First-principles data

At the SevenNet-l3i5 (machine-learned potential) level, Cs2SnGeI6 (space group P4/m) (under uniaxial strain of -1% in the [001] direction) shows a strain energy per atom of 0.436 meV atom⁻¹ and a σ_uniaxial (tensile > 0) of -0.327 GPa.
At the GW (G0W0 from PBE) level, Sn2GeSiO8 (space group Pm) (+1% (001) biaxial strain) shows a calculated band-gap energy of 2.65 eV.